Simulation summary

Li2BaGeO4 (space group I-42m), (100) surface, 5.4 Å film / DFT-HSE06 / mean nearest-neighbour distance: 1.896 Å / film thickness (nucleus to nucleus): 4.370 Å / minimum nearest-neighbour distance: 1.740 Å
SrRuZnP(101) (space group #129), 11.1 Å film / DFT-r2SCAN / mean nearest-neighbour distance: 2.568 Å / film thickness (nucleus to nucleus): 10.20 Å / minimum nearest-neighbour distance: 2.273 Å